Simulation summary

Q: What does r²SCAN+rVV10 give for a free-standing (101) film of 8 cation layers cut from polar orthorhombic (Pca21) Hf0.5Zr0.5O2 (polar axis c, Hf and Zr in alternate planes, with 1 × (F⁻ added on the positive face and O replaced by F on the negative face) per 37 Å² cell) (remark: not checked against measurements; the bare film is only metastable)?
A: The energy change from the bare film (per pair of charges put on the faces, taking up HF and giving off H2O, negative if favorable) is -4.286 eV and the change in ionisation energy from the bare film (from the bulk band edge, mean of both faces) is 0.62 eV.

Task: estimate the r²SCAN on r²SCAN+rVV10 geometries result for a free-standing (101) film of 8 cation layers cut from polar orthorhombic (Pca21) ZrO2 (polar axis c, with 1 × (F⁻ added on the positive face and H⁺ added on the negative face) per 37 Å² cell) (remark: not checked against measurements; the bare film is only metastable).
Answer: energy change from the bare film (per pair of charges put on the faces, taking up HF, negative if favorable) -3.769 eV

Task: estimate the r²SCAN+rVV10 result for a Pca2_1 HfO2 (001) slab in vacuum (3 cation layers) (P along c, adsorption of 1 OH⁻ on the P+ surface and 1 H⁺ on the P− surface per 26 Å²) (remark: not checked against measurements; the bare film is only metastable).
Answer: energy change from the bare film (per pair of charges put on the faces, taking up H2O, negative if favorable) -3.745 eV